First-principles data

Sc₅Ti₃N₈ (R3̄m) by MACE-MPA-0 (machine-learned potential) => E_f -1.9 eV per atom
Ag2Ga2SSe3 (C2), (100) surface, 5.4 Å film by r2SCAN+D3(BJ) => specific surface energy 0.9 J/m^2